First-principles data

SevenNet-l3i5 (machine-learned potential) gives rhombohedral PtSrBaGe in R3m an E_form of -0.8 eV/atom.